* orthorhombic Sc2Ni3Al5 (space group Cmc2_1): DFT (r2SCAN) reflectance (450 nm) 51 %, reflectance (550 nm) 54 %, reflectance (633 nm) 53 %, reflectance (650 nm) 53 %
* trigonal Pd2GaAl2 (space group P-3m1): DFT (r2SCAN) reflectance (450 nm) 45 %, reflectance (550 nm) 54 %, reflectance (633 nm) 60 %, reflectance (650 nm) 61 %
* orthorhombic LaNi4Sn6 (space group Fmm2): DFT (r2SCAN) reflectance (450 nm) 53 %, reflectance (550 nm) 53 %, reflectance (633 nm) 56 %, reflectance (650 nm) 56 %
* trigonal Li3MgHg2 (space group P-3m1): DFT (r2SCAN) reflectance (450 nm) 78 %, reflectance (550 nm) 78 %, reflectance (633 nm) 78 %, reflectance (650 nm) 78 %
* orthorhombic Au5ZnGa (space group Cmcm): DFT (r2SCAN) reflectance (450 nm) 62 %, reflectance (550 nm) 66 %, reflectance (633 nm) 71 %, reflectance (650 nm) 72 %
* VNi6Sn (space group P4/mmm): DFT (r2SCAN) reflectance (450 nm) 64 %, reflectance (550 nm) 69 %, reflectance (633 nm) 67 %, reflectance (650 nm) 68 %
* tetragonal LiScPd2 (space group P4/mmm): DFT (r2SCAN) reflectance (450 nm) 52 %, reflectance (550 nm) 53 %, reflectance (633 nm) 55 %, reflectance (650 nm) 56 %
* tetragonal SmOsSi3 (space group I4mm): DFT (r2SCAN) reflectance (450 nm) 55 %, reflectance (550 nm) 53 %, reflectance (633 nm) 54 %, reflectance (650 nm) 55 %